## CdI2, substitutional gallium impurity at the cadmium site in a sheet, sublattice concentration 1/12
DFT (PBE) results
lattice parameter along the a axis: 4.321 Å
thickness d from the bottommost to the topmost atom: 3.454 Å
average distance from the dopant site to its 6 nearest neighbors: 3.022 Å
relative variation of the area per atom: -0.264 %